{"formula": "Ni16Cu6Si7", "sg": "Fm-3m", "case": "no spin", "xc": "DFT (r2SCAN)", "density ρ [g/cm^3]": 7.74, "E_coh [eV per atom]": 4.83, "DOS at EF [per eV per atom]": 0.563}
{"formula": "hexagonal In9Os2K", "sg": "No. 191", "xc": "DFT (r2SCAN)", "density ρ [g/cm^3]": 8.14, "E_coh [eV per atom]": 3.29, "DOS at EF [per eV per atom]": 0.39}
{"formula": "orthorhombic CdBiSe2Cl", "sg": "No. 62", "xc": "r2SCAN+D3", "density ρ [g/cm^3]": 6.59, "E_hull (compound itself excluded from the hull) [meV per atom]": -4}
{"formula": "tetragonal CrFe2O6", "sg": "No. 98", "xc": "DFT (PBE)", "density ρ [g/cm^3]": 1.34, "E_hull (compound itself excluded from the hull) [meV per atom]": 15, "E_coh [eV per atom]": 5.07}